Relaxed structures from a DFT study of a Si vacancy near the interface of Al2O3 on 4H-SiC(0001)

They can include metastable forms and reference structures, such as a clean host or a free molecule. Learned potentials proposed many of the starting structures, and made any amorphous part.

A periodic cell (Al50C75H4O81Si74, charge +1, net moment 1 μB), relaxed in r2SCAN:
284
Lattice="11.0974 0 0 -0.4268 11.0892 0 0.2194 0.2714 24.2736" pbc="T T T"
C 8.168 0.787 0.118
C 10.316 3.069 0.219
C 7.304 3.735 0.209
C 4.269 4.426 0.17
C 6.473 6.644 0.218
C 0.429 8.198 0.206
C 5.575 9.617 0.173
C 0.048 0.081 0.291
C 5.163 1.504 0.309
C 3.417 7.499 0.271
C 8.669 8.905 0.252
C 2.577 10.464 0.285
C 2.202 2.325 0.374
C 1.281 5.224 0.375
C 9.45 5.969 0.425
Si 6.474 0.253 0.795
Si 8.596 2.51 0.786
Si 5.596 3.258 0.833
Si 4.728 6.176 0.756
Si 6.881 8.389 0.78
Si 8.99 10.672 0.85
Si 0.448 1.829 0.883
Si 7.72 5.438 0.896
Si 1.692 7.003 0.864
Si 3.912 9.193 0.893
Si 0.861 9.887 0.884
Si 3.48 1.061 0.979
Si 2.627 4.043 0.999
Si 9.904 7.69 0.983
Si 10.694 4.729 1.051
C 6.458 0.283 2.719
C 8.591 2.509 2.723
C 5.59 3.255 2.743
C 4.722 6.21 2.699
C 6.895 8.425 2.705
C 3.461 1.046 2.824
C 0.481 1.79 2.782
C 2.606 4.01 2.847
C 7.721 5.458 2.784
C 1.736 6.953 2.774
C 9.871 7.697 2.841
C 3.877 9.188 2.769
C 0.901 9.914 2.779
C 9.013 10.656 2.753
C 10.706 4.729 2.884
Si 5.173 7.931 3.345
Si 1.747 0.545 3.421
Si 9.858 1.29 3.393
Si 6.883 2.017 3.352
Si 3.903 2.775 3.43
Si 8.985 4.222 3.428
Si 6.007 4.982 3.378
Si 3.034 5.745 3.411
Si 8.15 7.191 3.398
Si 2.171 8.677 3.405
Si 10.286 9.431 3.422
Si 7.307 10.147 3.366
Si 4.331 10.895 3.401
Si 0.898 3.498 3.461
Si 0.046 6.467 3.461
C 1.755 0.542 5.319
C 9.861 1.287 5.302
C 6.875 2.018 5.263
C 3.895 2.761 5.319
C 0.899 3.494 5.341
C 8.995 4.233 5.318
C 6.011 4.981 5.281
C 3.03 5.725 5.309
C 0.039 6.46 5.342
C 8.148 7.197 5.293
C 5.164 7.928 5.258
C 2.17 8.67 5.301
C 10.286 9.431 5.319
C 7.301 10.144 5.272
C 4.315 10.887 5.291
Si 6.451 0.289 5.88
Si 3.471 1.031 5.93
Si 0.473 1.768 5.945
Si 8.571 2.511 5.921
Si 5.608 3.255 5.908
Si 2.61 3.992 5.936
Si 10.706 4.728 5.947
Si 7.717 5.476 5.916
Si 4.739 6.21 5.914
Si 1.748 6.948 5.943
Si 9.849 7.702 5.936
Si 6.864 8.422 5.899
Si 3.885 9.155 5.899
Si 0.901 9.905 5.941
Si 8.995 10.655 5.929
C 6.442 0.287 7.761
C 3.486 1.026 7.834
C 0.479 1.759 7.837
C 8.565 2.515 7.818
C 5.617 3.256 7.803
C 2.609 3.977 7.828
C 10.705 4.724 7.837
C 7.726 5.486 7.804
C 4.738 6.199 7.808
C 1.742 6.932 7.831
C 9.841 7.712 7.824
C 6.855 8.412 7.791
C 3.868 9.14 7.794
C 0.907 9.897 7.837
C 8.98 10.659 7.836
Si 8.098 0.799 8.431
Si 5.217 1.524 8.408
Si 10.279 2.987 8.443
Si 7.313 3.783 8.446
Si 4.321 4.468 8.428
Si 9.428 5.985 8.448
Si 3.451 7.416 8.444
Si 5.577 9.651 8.381
Si 2.2 2.246 8.459
Si 1.323 5.202 8.459
Si 6.44 6.695 8.453
Si 0.459 8.167 8.458
Si 8.531 8.93 8.458
Si 2.628 10.384 8.461
Si 10.707 11.117 8.454
C 5.344 1.476 10.322
C 10.266 2.955 10.335
C 4.321 4.417 10.329
C 9.444 6.006 10.323
C 6.423 6.67 10.347
C 3.443 7.373 10.339
C 8.423 8.95 10.347
C 10.684 11.086 10.343
C 7.923 0.807 10.36
C 2.245 2.21 10.383
C 7.329 3.823 10.368
C 1.328 5.165 10.367
C 0.451 8.149 10.357
C 2.716 10.354 10.37
C 6.489 0.692 10.936
Si 0.482 1.721 10.922
Si 8.534 2.534 10.916
Si 5.659 3.277 10.93
Si 10.685 4.722 10.944
Si 4.734 6.147 10.94
Si 8.885 10.653 10.947
Si 3.581 0.991 10.964
Si 2.622 3.952 10.96
Si 7.783 5.557 11.046
Si 1.729 6.891 10.971
Si 9.796 7.739 10.974
Si 4.042 9.027 10.974
Si 0.927 9.851 10.963
Si 6.674 8.385 11.068
O 5.867 11.187 12.049
H 0.509 1.698 12.397
H 4.698 6.122 12.434
O 10.61 4.701 12.529
O 3.762 1.083 12.645
O 8.411 2.481 12.571
O 5.636 3.178 12.599
O 2.788 3.985 12.642
O 1.816 6.844 12.637
O 9.708 7.932 12.627
O 3.769 9.155 12.62
O 0.898 9.672 12.607
O 9.018 10.77 12.567
O 8.012 5.714 12.679
O 6.833 8.253 12.659
Al 4.165 10.705 13.435
Al 4.026 2.919 13.597
Al 8.098 7.456 13.585
Al 9.555 1.1 13.74
Al 9.394 4.206 13.683
Al 1.959 8.453 13.693
Al 10.144 9.464 13.714
Al 6.942 2.525 13.836
Al 2.557 5.436 13.931
O 10.319 2.674 14.136
O 10.489 11.166 14.384
O 7.909 1.07 14.546
O 7.791 3.86 14.63
O 8.668 8.96 14.625
O 2.703 10.139 14.565
O 5.207 2.025 14.653
O 3.954 4.425 14.735
O 2.862 7.099 14.731
O 2.07 1.73 14.807
O 0.438 8.76 14.786
Al 1.103 11.102 14.857
Al 0.72 2.837 15.039
O 1.276 4.581 14.961
O 5.171 10.459 14.998
O 9.793 5.323 15.059
O 7.617 6.861 15.257
Al 6.673 11.198 15.737
Al 7.97 5.206 15.778
Al 0.165 5.533 15.998
Al 3.849 9.629 16.026
Al 8.14 8.421 16.236
Al 4.759 1.45 16.254
Al 4.466 4.447 16.429
Al 2.853 7.197 16.493
O 10.986 2.417 16.615
Al 0.374 8.645 16.624
O 0.61 10.732 16.595
O 0.997 6.924 16.659
O 6.259 4.412 16.766
O 4.554 8.035 16.799
O 2.331 8.924 16.821
O 6.421 1.403 16.877
O 7.338 10.043 16.878
O 3.515 11.146 16.955
O 4.067 2.825 17.145
O 9.699 8.491 17.153
O 8.925 5.106 17.334
O 3.275 5.574 17.274
Al 0.261 0.99 17.581
O 0.375 4.723 17.639
Al 6.871 2.966 17.706
Al 10.067 3.594 17.749
O 7.296 7.469 17.721
Al 1.958 10.486 17.818
O 8.556 2.654 18.082
Al 5.63 7.799 18.207
O 1.895 1.135 18.351
Al 1.897 5.206 18.425
Al 8.659 6.521 18.376
O 9.678 11.233 18.531
Al 3.305 2.165 18.601
O 0.59 9.095 18.591
Al 7.115 10.336 18.673
O 5.543 9.501 18.884
Al 9.907 9.124 18.984
O 10.678 2.598 19.198
O 2.397 3.594 19.22
O 2.707 10.025 19.319
Al 9.165 1.47 19.392
O 6.171 3.478 19.356
O 9.835 7.279 19.435
O 7.382 0.839 19.532
O 4.622 1.204 19.459
O 5.356 6.479 19.512
O 8.183 9.326 19.599
O 1.697 6.469 19.686
Al 4.313 10.483 19.68
O 8.139 5.538 19.765
Al 1.786 8.451 19.82
Al 6.479 5.14 19.943
Al 1.028 2.86 20.119
Al 5.927 2.066 20.456
O 3.389 8.164 20.593
Al 9.438 6.308 20.931
O 10.205 9.728 20.929
O 1.529 1.378 21.03
Al 4.419 6.913 21.063
O 9.627 1.187 21.192
O 0.667 4.202 21.178
Al 1.504 5.833 21.433
Al 8.519 9.202 21.399
O 4.513 10.352 21.441
Al 11.162 0.28 21.485
O 1.365 9.114 21.507
O 4.421 2.566 21.594
O 3.419 5.485 21.597
O 11.027 6.861 21.743
O 8.28 7.416 21.711
O 7.209 2.351 21.787
O 6.446 5.16 21.778
O 5.726 7.898 21.853
O 9.249 4.705 22.015
Al 3.024 9.343 22.044
O 7.273 10.38 21.957
Al 2.988 1.445 22.128
Al 8.269 0.958 22.377
Al 7.657 3.97 22.517
Al 0.002 8.536 22.531
Al 5.76 9.617 22.481
Al 3.933 4.074 22.61
Al 6.882 6.799 22.565
Al 10.841 4.207 22.734
O 2.75 10.963 23.036
O 0.392 0.367 23.139
O 3.501 8.031 23.113
O 9.374 9.165 23.108
O 2.599 2.822 23.172
O 1.228 5.255 23.218
H 5.356 1.766 23.488
H 9.724 6.289 23.612

A periodic cell (Al50C75H4O81Si74, charge +1, net moment 1 μB), relaxed in r2SCAN:
284
Lattice="11.0974 0 0 -0.4268 11.0892 0 0.2194 0.2714 24.2736" pbc="T T T"
C 8.174 0.778 0.118
C 10.322 3.059 0.217
C 7.31 3.726 0.206
C 4.277 4.417 0.167
C 6.48 6.636 0.215
C 0.437 8.186 0.208
C 8.677 8.895 0.248
C 5.581 9.609 0.17
C 0.054 0.072 0.288
C 5.171 1.496 0.306
C 3.423 7.491 0.264
C 2.583 10.456 0.283
C 2.208 2.316 0.372
C 1.288 5.214 0.37
C 9.459 5.959 0.42
Si 6.481 0.245 0.796
Si 8.603 2.501 0.785
Si 5.605 3.249 0.833
Si 4.736 6.168 0.755
Si 6.889 8.38 0.776
Si 8.998 10.664 0.847
Si 0.456 1.821 0.88
Si 7.728 5.429 0.891
Si 1.702 6.992 0.863
Si 3.92 9.185 0.89
Si 0.87 9.879 0.882
Si 3.489 1.053 0.975
Si 2.636 4.034 0.996
Si 10.704 4.719 1.048
Si 9.912 7.679 0.983
C 6.473 0.275 2.715
C 8.606 2.501 2.719
C 5.607 3.248 2.741
C 4.738 6.204 2.696
C 6.912 8.418 2.699
C 9.029 10.648 2.747
C 3.477 1.038 2.82
C 0.498 1.784 2.776
C 2.623 4.004 2.844
C 7.737 5.451 2.777
C 1.755 6.945 2.77
C 9.887 7.687 2.835
C 3.892 9.181 2.765
C 0.918 9.906 2.773
C 10.724 4.72 2.878
Si 5.191 7.925 3.344
Si 1.764 0.538 3.416
Si 9.877 1.283 3.387
Si 6.899 2.007 3.353
Si 3.92 2.768 3.428
Si 9.003 4.216 3.421
Si 6.024 4.976 3.375
Si 3.053 5.738 3.41
Si 8.167 7.183 3.393
Si 2.189 8.669 3.402
Si 10.305 9.421 3.412
Si 7.323 10.141 3.362
Si 4.349 10.888 3.399
Si 0.917 3.491 3.457
Si 0.066 6.457 3.454
C 1.779 0.535 5.311
C 9.889 1.282 5.292
C 6.899 2.007 5.266
C 3.919 2.755 5.314
C 0.927 3.489 5.336
C 9.022 4.229 5.307
C 6.036 4.978 5.277
C 3.057 5.72 5.308
C 0.069 6.452 5.333
C 8.174 7.19 5.284
C 5.189 7.926 5.257
C 2.195 8.664 5.296
C 10.312 9.42 5.303
C 7.326 10.139 5.264
C 4.339 10.881 5.288
Si 6.475 0.276 5.888
Si 3.493 1.025 5.924
Si 0.501 1.763 5.94
Si 8.601 2.508 5.909
Si 5.634 3.251 5.905
Si 2.638 3.988 5.935
Si 10.734 4.722 5.941
Si 7.746 5.47 5.909
Si 4.767 6.209 5.914
Si 1.776 6.942 5.94
Si 9.879 7.692 5.922
Si 6.895 8.417 5.897
Si 3.907 9.152 5.904
Si 0.923 9.897 5.93
Si 9.026 10.646 5.91
C 6.472 0.259 7.777
C 3.512 1.022 7.824
C 0.518 1.759 7.835
C 8.606 2.512 7.796
C 5.649 3.253 7.796
C 2.647 3.977 7.828
C 10.742 4.719 7.829
C 7.765 5.478 7.794
C 4.774 6.204 7.811
C 1.776 6.928 7.828
C 9.883 7.697 7.805
C 6.897 8.412 7.781
C 3.9 9.146 7.795
C 0.927 9.891 7.823
C 9.024 10.65 7.804
Si 8.146 0.789 8.394
Si 5.247 1.513 8.398
Si 10.317 2.985 8.437
Si 7.353 3.774 8.434
Si 4.361 4.474 8.429
Si 9.467 5.977 8.441
Si 6.487 6.693 8.445
Si 3.483 7.423 8.446
Si 8.587 8.92 8.43
Si 5.611 9.622 8.429
Si 2.637 10.384 8.445
Si 10.737 11.118 8.44
Si 2.242 2.247 8.459
Si 1.359 5.199 8.455
Si 0.492 8.161 8.451
C 8.009 0.862 10.287
C 5.415 1.523 10.297
C 10.321 2.965 10.332
C 4.373 4.453 10.332
C 9.495 6 10.32
C 6.497 6.669 10.34
C 8.568 8.932 10.315
C 5.542 9.415 10.27
C 10.693 11.109 10.333
C 2.314 2.218 10.394
C 7.381 3.822 10.355
C 1.368 5.162 10.365
C 3.456 7.386 10.353
C 0.497 8.147 10.356
C 2.63 10.384 10.36
O 6.586 0.704 10.854
Si 0.532 1.73 10.92
Si 8.584 2.534 10.901
Si 5.706 3.286 10.905
Si 10.731 4.718 10.943
Si 4.792 6.193 10.942
Si 3.875 9.106 10.947
Si 8.909 10.662 10.904
Si 3.658 0.972 10.952
Si 2.679 3.967 10.954
Si 7.832 5.54 11.03
Si 1.756 6.884 10.966
Si 9.865 7.728 10.969
Si 6.884 8.393 10.995
Si 0.898 9.868 10.965
H 0.551 1.694 12.398
H 4.757 6.162 12.435
O 10.652 4.694 12.532
O 8.983 10.761 12.536
O 3.89 0.992 12.626
O 8.424 2.466 12.56
O 5.692 3.228 12.591
O 2.84 4.015 12.65
O 1.79 6.831 12.643
O 9.721 7.919 12.628
O 6.891 8.267 12.597
O 3.78 9.173 12.6
O 0.866 9.668 12.618
O 8.055 5.676 12.676
Al 4.155 3.108 13.599
Al 8.091 7.432 13.57
Al 3.915 10.631 13.56
Al 9.505 1.111 13.704
Al 9.394 4.227 13.662
Al 1.819 8.402 13.733
Al 10.058 9.467 13.703
Al 6.956 2.537 13.821
Al 2.512 5.452 13.941
O 10.293 2.671 14.128
O 10.387 11.149 14.401
O 7.84 1.04 14.501
O 7.797 3.852 14.637
O 8.607 8.944 14.618
O 2.58 10.063 14.623
O 5.198 2.122 14.674
O 3.965 4.525 14.755
O 2.773 7.107 14.758
O 0.342 8.759 14.812
O 1.984 1.649 14.858
Al 0.98 11.056 14.901
Al 0.683 2.808 15.049
O 1.264 4.556 14.978
O 5.052 10.506 15.025
O 9.784 5.332 15.05
O 7.584 6.841 15.241
Al 6.613 11.203 15.732
Al 7.967 5.2 15.775
Al 0.141 5.51 16.014
Al 3.787 9.62 16.105
Al 4.707 1.456 16.233
Al 8.085 8.406 16.228
Al 4.449 4.463 16.459
Al 2.794 7.191 16.52
O 10.923 2.414 16.618
O 0.521 10.702 16.635
O 0.942 6.918 16.675
Al 0.304 8.632 16.657
O 6.238 4.411 16.782
O 4.506 8.03 16.812
O 6.373 1.398 16.873
O 2.278 8.913 16.874
O 7.28 10.035 16.86
O 3.44 11.164 16.97
O 4.024 2.832 17.138
O 9.634 8.467 17.172
O 8.92 5.116 17.33
O 3.241 5.577 17.294
Al 0.193 0.997 17.6
Al 6.831 2.958 17.713
O 0.358 4.703 17.655
O 7.25 7.457 17.71
Al 10.031 3.593 17.762
Al 1.882 10.484 17.852
O 8.516 2.661 18.102
Al 5.593 7.792 18.218
O 1.834 1.136 18.358
Al 1.875 5.186 18.447
Al 8.637 6.536 18.37
O 9.604 11.224 18.529
Al 3.27 2.147 18.59
O 0.541 9.09 18.612
Al 7.082 10.332 18.668
O 5.501 9.503 18.87
Al 9.861 9.127 19.008
O 10.651 2.576 19.196
O 2.377 3.579 19.227
O 2.659 10.034 19.342
Al 9.12 1.468 19.406
O 6.136 3.473 19.362
O 9.81 7.278 19.445
O 7.341 0.832 19.535
O 4.588 1.199 19.457
O 5.329 6.474 19.518
O 8.131 9.306 19.603
O 1.673 6.46 19.694
Al 4.276 10.48 19.682
O 8.114 5.539 19.755
Al 1.751 8.442 19.831
Al 6.456 5.135 19.943
Al 1.004 2.842 20.118
Al 5.898 2.057 20.459
O 3.366 8.161 20.588
Al 9.419 6.298 20.93
O 10.171 9.737 20.903
O 1.51 1.367 21.031
Al 4.396 6.914 21.075
O 9.607 1.188 21.197
O 0.65 4.189 21.174
Al 1.491 5.817 21.437
Al 8.502 9.193 21.403
O 4.5 10.343 21.438
Al 11.141 0.272 21.488
O 1.339 9.104 21.518
O 4.41 2.554 21.596
O 3.406 5.476 21.598
O 11.012 6.846 21.745
O 8.269 7.407 21.717
O 7.193 2.343 21.786
O 6.433 5.151 21.778
O 5.717 7.892 21.849
O 9.236 4.695 22.007
Al 3.005 9.339 22.044
O 7.264 10.374 21.962
Al 2.97 1.439 22.127
Al 8.253 0.954 22.384
Al 7.646 3.96 22.514
Al 5.749 9.611 22.48
Al 3.931 4.066 22.61
Al 6.87 6.79 22.564
Al -0.002 8.507 22.552
Al 10.829 4.199 22.733
O 2.743 10.957 23.032
O 0.391 0.361 23.136
O 3.499 8.022 23.104
O 9.381 9.155 23.102
O 2.595 2.819 23.17
O 1.223 5.246 23.215
H 5.363 1.759 23.485
H 9.733 6.279 23.606

A periodic cell (Al50C75H4O81Si74, charge +1, net moment 1 μB), relaxed in r2SCAN:
284
Lattice="11.0974 0 0 -0.4268 11.0892 0 0.2194 0.2714 24.2736" pbc="T T T"
C 8.172 0.788 0.121
C 10.321 3.069 0.222
C 7.309 3.737 0.213
C 4.277 4.428 0.175
C 6.479 6.647 0.223
C 0.433 8.197 0.206
C 5.58 9.62 0.178
C 0.053 0.081 0.291
C 5.17 1.507 0.317
C 3.424 7.505 0.28
C 8.673 8.904 0.256
C 2.583 10.467 0.289
C 2.209 2.325 0.379
C 1.287 5.225 0.373
C 9.454 5.969 0.427
Si 6.481 0.255 0.803
Si 8.601 2.511 0.789
Si 5.604 3.26 0.842
Si 4.735 6.179 0.764
Si 6.886 8.392 0.787
Si 0.455 1.83 0.881
Si 7.724 5.44 0.901
Si 1.698 7.005 0.864
Si 3.92 9.199 0.903
Si 0.869 9.887 0.882
Si 8.995 10.673 0.851
Si 3.489 1.062 0.985
Si 2.634 4.045 1
Si 10.7 4.73 1.05
Si 9.909 7.69 0.985
C 6.471 0.288 2.73
C 8.599 2.513 2.729
C 4.735 6.215 2.71
C 6.904 8.431 2.716
C 3.477 1.047 2.834
C 0.493 1.794 2.78
C 5.603 3.258 2.755
C 2.619 4.015 2.849
C 7.729 5.463 2.793
C 1.75 6.958 2.776
C 9.878 7.698 2.844
C 3.892 9.197 2.783
C 0.914 9.916 2.778
C 9.022 10.659 2.756
C 10.717 4.733 2.883
Si 1.76 0.549 3.418
Si 9.87 1.295 3.389
Si 6.893 2.018 3.368
Si 3.914 2.779 3.437
Si 8.995 4.228 3.43
Si 6.016 4.984 3.392
Si 3.047 5.75 3.414
Si 8.156 7.197 3.407
Si 5.185 7.937 3.361
Si 2.189 8.683 3.41
Si 10.299 9.433 3.415
Si 7.316 10.154 3.378
Si 4.351 10.902 3.423
Si 0.911 3.504 3.457
Si 0.059 6.471 3.457
C 1.771 0.547 5.312
C 9.878 1.296 5.295
C 6.891 2.02 5.289
C 3.907 2.765 5.325
C 0.917 3.505 5.335
C 9.009 4.242 5.323
C 6.02 4.98 5.299
C 3.047 5.734 5.311
C 0.059 6.468 5.336
C 8.154 7.206 5.307
C 5.179 7.938 5.278
C 2.197 8.681 5.308
C 10.303 9.433 5.309
C 7.318 10.155 5.29
C 4.347 10.899 5.325
Si 6.487 0.3 5.938
Si 3.483 1.037 5.939
Si 0.492 1.778 5.93
Si 8.591 2.517 5.921
Si 5.614 3.251 5.934
Si 2.627 4.004 5.937
Si 10.725 4.739 5.94
Si 7.726 5.481 5.925
Si 4.753 6.218 5.93
Si 1.769 6.959 5.942
Si 9.866 7.705 5.924
Si 6.873 8.437 5.928
Si 3.907 9.17 5.934
Si 0.918 9.909 5.927
Si 9.02 10.663 5.913
C 3.489 1.03 7.83
C 0.501 1.776 7.816
C 8.6 2.536 7.823
C 5.618 3.238 7.836
C 2.629 3.996 7.825
C 10.729 4.743 7.827
C 7.733 5.489 7.813
C 4.755 6.211 7.825
C 1.766 6.949 7.829
C 9.863 7.708 7.806
C 6.861 8.445 7.829
C 3.903 9.172 7.836
C 0.921 9.896 7.813
C 9.034 10.661 7.814
C 6.504 0.3 7.863
Si 2.215 2.269 8.446
Si 10.316 3.013 8.428
Si 7.313 3.779 8.447
Si 9.44 5.988 8.438
Si 0.477 8.172 8.446
Si 8.571 8.931 8.425
Si -0.341 11.133 8.419
Si 8.214 0.819 8.474
Si 5.206 1.495 8.478
Si 4.339 4.477 8.45
Si 1.345 5.222 8.454
Si 6.457 6.715 8.467
Si 3.473 7.439 8.459
Si 5.597 9.686 8.504
Si 2.614 10.4 8.462
C 10.293 2.985 10.317
C 4.352 4.427 10.347
C 9.445 6.012 10.312
C 0.468 8.153 10.343
C 8.533 8.978 10.301
C 10.743 11.131 10.303
C 5.235 1.374 10.378
C 2.212 2.27 10.354
C 7.316 3.772 10.357
C 1.334 5.191 10.358
C 6.454 6.738 10.362
C 3.451 7.407 10.357
C 5.52 9.789 10.433
C 2.578 10.4 10.372
Si 8.576 2.506 10.834
Si 9.028 10.673 10.825
Si 0.501 1.766 10.913
Si 5.64 3.171 10.944
Si 10.697 4.745 10.939
C 5.971 0.142 11.046
Si 3.47 1.032 10.979
Si 2.633 3.988 10.952
Si 7.783 5.556 11.04
Si 4.765 6.185 10.961
Si 1.742 6.901 10.972
Si 9.842 7.739 10.957
Si 6.83 8.5 11.038
Si 3.829 9.131 10.973
Si 0.889 9.861 10.963
O 5.998 0.167 12.415
H 0.521 1.712 12.384
O 8.33 2.273 12.438
O 8.879 10.885 12.4
O 10.599 4.709 12.522
H 4.726 6.159 12.452
O 5.602 3.168 12.609
O 2.76 4.005 12.632
O 1.81 6.846 12.634
O 9.718 7.916 12.606
O 6.885 8.302 12.625
O 3.652 9.174 12.628
O 0.842 9.651 12.604
O 3.578 1.138 12.654
O 8.024 5.704 12.672
Al 4.158 10.764 13.462
Al 3.976 2.883 13.575
Al 8.085 7.443 13.574
Al 9.491 1.073 13.671
Al 9.374 4.245 13.68
Al 2.012 8.463 13.676
Al 10.207 9.357 13.739
Al 6.893 2.412 13.76
Al 2.531 5.42 13.932
O 10.251 2.66 14.069
O 10.436 11.105 14.285
O 7.758 3.809 14.537
O 7.895 1.036 14.557
O 5.136 1.954 14.633
O 8.693 8.911 14.613
O 2.671 10.16 14.589
O 3.911 4.389 14.729
O 2.863 7.08 14.732
O 1.974 1.721 14.824
O 0.463 8.71 14.793
Al 1.052 11.098 14.84
O 1.226 4.569 14.946
Al 0.638 2.831 15.013
O 9.756 5.316 15.063
O 5.13 10.444 15.085
O 7.577 6.832 15.234
Al 7.889 5.15 15.747
Al 6.654 11.174 15.75
Al 0.135 5.519 16
Al 3.81 9.627 16.058
Al 4.737 1.402 16.25
Al 8.126 8.39 16.227
Al 4.433 4.41 16.412
Al 2.842 7.177 16.494
O 10.906 2.403 16.589
Al 0.367 8.616 16.629
O 0.554 10.714 16.578
O 6.243 4.377 16.72
O 0.989 6.893 16.672
O 4.52 8.017 16.821
O 2.298 8.906 16.832
O 6.397 1.381 16.881
O 7.343 10.017 16.876
O 3.462 11.14 16.996
O 4.054 2.795 17.136
O 9.688 8.456 17.145
O 8.868 5.069 17.311
O 3.256 5.544 17.264
Al 0.21 0.98 17.56
O 0.333 4.704 17.637
Al 6.839 2.944 17.7
Al 10.019 3.578 17.744
O 7.278 7.446 17.71
Al 1.905 10.473 17.827
O 8.519 2.634 18.094
Al 5.616 7.788 18.208
O 1.838 1.123 18.346
Al 1.868 5.19 18.409
Al 8.638 6.488 18.361
O 9.636 11.22 18.522
Al 3.272 2.136 18.58
O 0.566 9.087 18.595
Al 7.107 10.322 18.671
O 5.528 9.493 18.877
Al 9.883 9.096 18.978
O 10.648 2.589 19.194
O 2.371 3.575 19.199
O 6.147 3.47 19.349
O 2.681 10.014 19.323
Al 9.139 1.458 19.397
O 9.818 7.251 19.419
O 7.357 0.82 19.543
O 4.592 1.196 19.465
O 5.35 6.468 19.515
O 8.165 9.303 19.602
O 1.686 6.454 19.677
Al 4.292 10.475 19.669
O 8.129 5.514 19.763
Al 1.772 8.441 19.823
Al 6.468 5.125 19.947
Al 1.007 2.844 20.106
Al 5.911 2.054 20.453
O 3.373 8.149 20.601
Al 9.431 6.294 20.923
O 10.192 9.714 20.927
O 1.52 1.371 21.029
Al 4.415 6.906 21.061
O 9.618 1.173 21.193
O 0.664 4.187 21.176
Al 1.502 5.819 21.423
Al 8.509 9.191 21.401
O 4.505 10.34 21.433
Al 11.156 0.266 21.484
O 1.356 9.113 21.512
O 4.421 2.561 21.599
O 3.417 5.479 21.599
O 11.023 6.852 21.733
O 8.278 7.403 21.71
O 7.203 2.345 21.786
O 6.441 5.15 21.783
O 5.723 7.889 21.853
O 9.247 4.696 22.016
Al 3.017 9.341 22.045
O 7.267 10.369 21.964
Al 2.982 1.445 22.124
Al 8.261 0.951 22.378
Al 7.655 3.962 22.519
Al -0.004 8.524 22.531
Al 5.75 9.609 22.483
Al 3.938 4.071 22.613
Al 6.879 6.792 22.567
Al 10.841 4.202 22.733
O 2.754 10.965 23.038
O 0.388 0.361 23.139
O 3.513 8.046 23.125
O 9.37 9.154 23.111
O 2.605 2.82 23.177
O 1.227 5.254 23.216
H 5.363 1.77 23.497
H 9.724 6.288 23.613
